Computed values

Be3PbS4 (space group P-43m, #215) was studied in DD-r2SCANH, where its calculated electronic band gap equals 1.6 eV.